Simulation summary

[MACE-MPA-0 (machine-learned potential)] Al2O4Zn in I41/amd, #141, In_Zn center, 1 in 4: energy of substitution = 1.46 eV
[PBEsol+D3] CdSeTeZn in P1, #1, Cu_Zn center (next to 1 Se and 3 Te), 1 in 6 (remark: doubtful: it includes the strain energy of another functional's geometry): energy of substitution = 1.16 eV
[MACE-MPA-0+D3(BJ) (machine-learned potential)] Hf3ZrO8 in P-4m2, Ta substituting for Hf (site 2 of 2), 1 in 12: energy of substitution = 1.74 eV
[PET-OMAD-S (machine-learned potential)] TaWS2Se2 in P-6m2, Br substituting for S, 1 in 8 (remark: doubtful: it includes the strain energy of another functional's geometry): energy of substitution = 1.29 eV
[r²SCAN] As2Mn2Sr in P-3m1, #164, Al_As center, 1 in 12 (remark: not the ground state; doubtful: it includes the strain energy of another functional's geometry): energy of substitution = 2.24 eV
[GGA-PBE] Bi2GeS2Te2, Br_S center (6-fold site) in a sheet, 1 in 8 (remark: doubtful: it includes the strain energy of another functional's geometry): energy of substitution = 0.31 eV
[DFT-LDA] GeO8SiSn2 in Cmm2, #35, Bi_Sn center (site 2 of 2), 1 in 4: energy of substitution = 3.74 eV
[PET-MAD-S 1.6 (machine-learned potential)] L10 AuPd in P4/mmm, #123, In_Pd center, 1 in 16: energy of substitution = -1.38 eV